LAK on r²SCAN geometries predicts that a Zn atom (bonded to 4 O; 3.45 Å from the defect) at interstitial H (charge -1; as H on metal; nearest metals Ga at 1.7 Å, Zn at 1.7 Å, Zn at 3.4 Å, In at 3.6 Å and Zn at 3.6 Å) in amorphous InGaZnO4 with a low mass density of 4.75 g cm⁻³ (remark: such values missed their lab check; a learned potential made the glass; usually not the lowest form at this charge) has a ⁶⁷Zn quadrupole coupling constant (C_Q) of -27.6 MHz.
r²SCAN gives a Zn atom (bonded to 4 O; 3.14 Å from the defect) at an O vacancy (charge +2; the missing O was bonded to 1 In, 1 Ga and 2 Zn; nearest metals Zn at 1.7 Å, Zn at 2.1 Å, Ga at 2.3 Å, In at 2.7 Å and Zn at 3.1 Å) in amorphous In-Ga-Zn oxide (In:Ga:Zn = 1:1:4) (remark: such values missed their lab check; a learned potential made the glass) a ⁶⁷Zn quadrupole coupling constant (C_Q) of -20.1 MHz and an electric-field-gradient (EFG) asymmetry η of 0.63.